At the vdW-DF2 level, K2Y2Se3S (space group #8) shows a volume of 30.4 Å³/atom.